DFT results

Q: What does LDA give for C-substituted α-PbO2-type TiO2 (1 C_Ti per 16 f.u.) (stress-free) (remark: the same calculation in r2SCAN+rVV10 missed its lab check; these methods wrongly put other TiO2 phases below rutile; the α-PbO2-type cell's phonons weren't tested)?
A: The ΔE vs. rutile is -13.2 meV per formula unit.

Task: estimate the r2SCAN+rVV10 result for an anatase TiO2 supercell of 16 formula units with 1 Gd and 1 Ta substituting for Ti (lowest arrangement found, stress-free) (remark: this method missed its lab check; the rutile cell can't hold a distortion that may lower it; these methods wrongly put other TiO2 phases below rutile).
Answer: ΔE vs. rutile 10.8 meV per formula unit

Q: What does r2SCAN+rVV10 give for α-PbO2-type TiO2 with 1 Be for Ti and 2 Sb for Ti in 16 formula units (lowest arrangement found, stress-free) (remark: this method missed its lab check; the rutile cell is partly reconstructed; the rutile cell can't hold a distortion that may lower it; the α-PbO2-type cell is partly reconstructed; these methods wrongly put other TiO2 phases below rutile; the α-PbO2-type cell's phonons weren't tested)?
A: The ΔE vs. rutile is -3.6 meV per formula unit.

Task: estimate the PBEsol result for an anatase TiO2 supercell of 12 formula units with 2 Zn and 4 Ta substituting for Ti (lowest arrangement found, stress-free) (remark: the same calculation in r2SCAN+rVV10 missed its lab check; these methods wrongly put other TiO2 phases below rutile).
Answer: ΔE vs. rutile -22.3 meV per formula unit

Q: What does r2SCAN+rVV10 give for an anatase TiO2 supercell of 16 formula units with 1 Zn and 2 Ta substituting for Ti (lowest arrangement found, stress-free) (remark: this method missed its lab check; the rutile cell can't hold a distortion that may lower it; these methods wrongly put other TiO2 phases below rutile)?
A: The ΔE vs. rutile is 17.5 meV per formula unit.

Task: estimate the HSE06 on r2SCAN+rVV10 geometries result for anatase TiO2 with 1 B for Ti and 1 Ta for Ti in 16 formula units (lowest arrangement found, stress-free) (remark: the same calculation in r2SCAN+rVV10 missed its lab check; the rutile cell can't hold a distortion that may lower it; these methods wrongly put other TiO2 phases below rutile).
Answer: ΔE vs. rutile -66.3 meV per formula unit

Q: What does LDA give for anatase TiO2 with 1 Nd for Ti and 1 interstitial H in 16 formula units (lowest arrangement found, stress-free) (remark: the same calculation in r2SCAN+rVV10 missed its lab check; the rutile cell is partly reconstructed; the rutile cell can't hold a distortion that may lower it; these methods wrongly put other TiO2 phases below rutile)?
A: The ΔE vs. rutile is -19.9 meV per formula unit.